Simulation summary

r2SCAN run on wurtzite GaN [P6₃mc, no. 186], Liᵢ–Fe_Ga pair, charge 0, Cs symmetry, local vibrational mode: the 5th highest of 6, mostly of atoms other than the defect's Li, in a phonon gap finished: KE(N)/KE(mode) for N at 1.88 Å from defect Li (higher ratio of 2 such atoms) = 0.42, fraction of the mode's kinetic energy on an N atom 1.88 Å from the defect's Li (smaller fraction of 2 such atoms) = 0.40, kinetic energy distribution (KED) fraction for one gallium atom 2.33 Å from the defect's lithium = 0.02, kinetic energy distribution (KED) fraction for the Li atom in the defect = 0.02, kinetic energy distribution (KED) fraction for one iron atom 2.34 Å from the defect's lithium = 0.02, kinetic energy distribution (KED) fraction for one gallium atom 2.36 Å from the defect's lithium = 0.02
r2SCAN run on 4H-SiC [P63mc], Cl on C's site next to P on Si's site, 4H polytype, charge 0, Cs symmetry, local vibrational mode: the 3rd highest of 3, mostly of atoms other than the defect's P, in a phonon gap finished: fraction of the mode's kinetic energy on a C atom 1.81 Å from the defect's P atom (larger fraction of 2 such atoms) = 0.24, kinetic energy fraction of the mode localized on the smaller contributor of the 2 C neighbors at 1.81 Å from the defect P = 0.23, squared amplitude of the normalized mass-weighted eigenvector on a nearby C atom (larger value of 2 such atoms) = 0.10, modal KE fraction (nearby C, lower value of 2) = 0.07, kinetic energy distribution (KED) fraction for one silicon atom 2.46 Å from the defect's phosphorus = 0.05, kinetic energy distribution (KED) fraction for one silicon atom 2.48 Å from the defect's phosphorus = 0.04
r2SCAN run on hexagonal La₂O₃ [P3̄m1, no. 164], Si_La–F_O pair, charge 0, at a 4-fold site of O, C1 but nearly Cs symmetry, local vibrational mode: the 2nd highest of 2 finished: kinetic energy distribution (KED) fraction for the Si atom in the defect = 0.40, KE(O)/KE(mode) for O at 1.73 Å from defect Si (higher ratio of 2 such atoms) = 0.26, fraction of the mode's kinetic energy on an O atom 1.73 Å from the defect's Si (smaller fraction of 2 such atoms) = 0.24, inclination to the c axis of the motion of the silicon atom in the defect = 89 degrees
r2SCAN run on zircon-type ZrSiO₄, Hᵢ–V_O pair, charge -3, C1 symmetry, local vibrational mode: the highest of 3, mainly a stretch of Zr-H finished: kinetic energy distribution (KED) fraction for the H atom in the defect = 0.99, inclination to the c axis of the motion of the hydrogen atom in the defect = 82 degrees
r2SCAN run on C [Fd-3m], interstitial N, charge 0, C2v symmetry, local vibrational mode: the 2nd highest of 2 finished: kinetic energy distribution (KED) fraction for the N atom in the defect = 0.51, kinetic energy distribution (KED) fraction for one carbon atom 1.38 Å from the defect's nitrogen = 0.25, kinetic energy distribution (KED) fraction for one carbon atom 1.39 Å from the defect's nitrogen = 0.20, angle of the mode eigenvector to a ⟨110⟩ axis at the defect's nitrogen atom = 1 degrees
r2SCAN run on monoclinic ZrO2 [P21/c], Ge on Zr's site next to N on O's site, charge +1, at a 3-fold site of O, C1 symmetry, local vibrational mode: the only one, mainly a stretch of O-N finished: kinetic energy distribution (KED) fraction for the N atom in the defect = 0.53, squared amplitude of the normalised mass-weighted eigenvector on one O atom at a distance of 1.49 Å from the defect N = 0.44
r2SCAN run on cubic Y₂O₃ [Ia3̄, no. 206], Si_Y–Ge_Y pair, charge +2, C1 symmetry, local vibrational mode: the 2nd highest of 4 found about its light atoms finished: kinetic energy distribution (KED) fraction for the Si atom in the defect = 0.43, fractional contribution to the mode's kinetic energy from the largest contributor of 3 oxygen atoms 1.69 Å from the defect's silicon = 0.25, fractional contribution to the mode's kinetic energy from the 2nd largest contributor of 3 oxygen atoms 1.69 Å from the defect's silicon = 0.15, KE(O)/KE(mode) for O at 1.69 Å from defect Si (3rd highest ratio of 3 such atoms) = 0.10, angle of the mode eigenvector to a ⟨100⟩ axis at the defect's silicon atom = 20 degrees
r2SCAN run on ordered Hf₀.₅Zr₀.₅O₂ [Pc, no. 7], Oᵢ–W_Hf pair, polar orthorhombic phase, Hf and Zr in alternate (001) planes, charge +2, at a 3-fold site of O, C1 symmetry, local vibrational mode: the only one, mainly a stretch of O-O finished: modal KE fraction (O neighbor, 1.44 Å from defect O) = 0.56, kinetic energy distribution (KED) fraction for the O atom in the defect = 0.41
r2SCAN run on zinc-blende CdTe [F-43m], F on Te's site next to a vacancy of Cd, charge +1, Cs symmetry, local vibrational mode: the highest of 2 found about its light atoms, an asymmetric Cd-F-Cd stretch (remark: the structure may be metastable in r2SCAN) finished: kinetic energy distribution (KED) fraction for the F atom in the defect = 0.94, fraction of the mode's kinetic energy on a Cd atom 2.19 Å from the defect's F atom (larger fraction of 2 such atoms) = 0.03, kinetic energy fraction of the mode localized on the smaller contributor of the 2 Cd neighbors at 2.19 Å from the defect F = 0.03, angle of the mode eigenvector to a ⟨110⟩ axis at the defect's fluorine atom = 0 degrees
r2SCAN run on zinc-blende AlAs, Te_As–C_As pair, charge 0, Cs symmetry, local vibrational mode: the 11th highest of 13 found about its light atoms, mostly of atoms other than the defect's C, in a phonon gap (remark: further local modes may be missing) finished: fractional contribution to the mode's kinetic energy from the largest contributor of 3 aluminum atoms 2.03 Å from the defect's carbon = 0.23, fractional contribution to the mode's kinetic energy from the 2nd largest contributor of 3 aluminum atoms 2.03 Å from the defect's carbon = 0.20, kinetic energy distribution (KED) fraction for the C atom in the defect = 0.10, squared amplitude of the normalized mass-weighted eigenvector on a nearby As atom (larger value of 2 such atoms) = 0.08, modal KE fraction (nearby As, lower value of 2) = 0.07, KE(Al)/KE(mode) for Al at 2.03 Å from defect C (3rd highest ratio of 3 such atoms) = 0.07
r2SCAN run on zinc-blende GaAs, Hᵢ–Cu_Ga pair, charge -1, C3v symmetry, local vibrational mode: the 2nd highest of 2, a bend or wag of H across its bonds to As and Cu, 2-fold degenerate (remark: less sure, as it changed much with one k-point) finished: kinetic energy distribution (KED) fraction for the H atom in the defect = 0.90, squared amplitude of the normalised mass-weighted eigenvector on one As atom at a distance of 1.54 Å from the defect H = 0.04
r2SCAN run on corundum (Al₂O₃), Oᵢ–Y_Al pair, charge 0, C1 symmetry, local vibrational mode: the highest of 2, mainly a stretch of O-O finished: kinetic energy distribution (KED) fraction for the O atom in the defect = 0.54, modal KE fraction (O neighbor, 1.42 Å from defect O) = 0.41, squared amplitude of the normalised mass-weighted eigenvector on one Al atom at a distance of 1.72 Å from the defect O = 0.04, inclination to the c axis of the motion of the oxygen atom in the defect = 83 degrees